DFT results

DFT-HSE06 predicts that CdAu2Ga in P63/mmc, hexagonal has a calculated E_gap of 0.0 eV.